DFT results

With r2SCAN, we obtain for As-site Bi (next to 6 Zr) in HfZr$_3$Sb$_2$As$_2$ in P3m1 (substituted fraction x = 1/8) a substitution energy of 2.52 eV.

With HSE06, we obtain for C-site B (site 1 of 3) in Ge$_2$Si$_3$C$_3$ in Pm (substituted fraction x = 1/12) a substitution energy of -1.02 eV.

Calculations on Y-site La (10-fold site) in Y$_2$NiGe$_6$ in Pm (substituted fraction x = 1/8) with r2SCAN+SOC (remark: doubtful: it includes the strain energy of another functional's geometry) yield a substitution energy of 0.06 eV.

With r2SCAN, we obtain for the (1 1 0) face of HfCu$_2$In in Fm-3m (4.5-Å-thick slab) a density of states within about 0.2 eV of the Fermi energy of 0.690 states/eV per atom.

With HSE06, we obtain for a neutral Ga-on-In antisite in InGaPSb in I212121 (32-atom cell, from the pure elements) (remark: doubtful: it includes the strain energy of another functional's geometry) a ΔE$_f$ of -0.18 eV.

With HSE06, we obtain for Sc-site Sr in orthorhombic perovskite yttrium orthoscandate (substituted fraction x = 1/8) a calculated largest gap near E$_F$ of 4.034 eV, a calculated occupied-unoccupied gap of 1.985 eV, a total spin moment m$_s$ of the cell of 1 μB and a maximum local spin moment of 0.674 μB. Measurements on YScO3 (phase not stated) find a band gap of 5.8 eV (film, co-sputtered on Ge).

Calculations on Ti-site Pb in Ti$_2$NAs in P6$_3$/mmc (substituted fraction x = 1/16) with PBEsol yield a substitution energy of 6.94 eV.

With HSE06, we obtain for stannite Cu$_2$ZnSiTe$_4$ a calculated largest gap near E$_F$ of 1.161 eV and a calculated occupied-unoccupied gap of 1.161 eV. As measured, it has a band gap of 1.47 eV (tetragonal).

With PET-OMat-S (machine-learned potential), we obtain for Mn4ZrTiSe8 in P-1 a B$_0$ of 40 GPa.

With r2SCAN, we obtain for the (1 1 1) face of L12 VCo$_3$ (8.0-Å-thick slab) (remark: doubtful) a work function Φ of 4.97 eV.

Calculations on NaLaTl$_2$I$_6$ in R3 with LDA (remark: doubtful: it includes the strain energy of another functional's geometry) yield a heat of formation of -1.32 eV atom⁻¹.

Calculations on Ni substituting for Si in ThSiSe in I4/mmm (1 in 10) with PET-OMat-S (machine-learned potential) yield a substitution energy of 0.62 eV.